{"compound": "Ag2In2SeTe3", "space_group": "C2", "method": "DFT (r2SCAN)", "calculated bandgap [eV]": 0.49}
{"compound": "lithium scandium oxide LiScO₂", "space_group": "P4₁2₁2", "method": "DFT (r2SCAN)", "conduction-band effective mass [m₀]": 0.62}
{"compound": "Hf₃SiO₈", "space_group": "Immm", "system": "under biaxial strain of -1.5% in the (100) plane", "method": "DFT (r2SCAN)", "V/N [Å^3/atom]": 11.0}
{"compound": "ordered In₀.₅Ga₀.₅P₀.₂₅Sb₀.₂₅As₀.₅", "space_group": "C2", "system": "+1.5% uniaxial strain parallel to [010]", "method": "DFT-PBE", "V/N [Å^3/atom]": 27.4}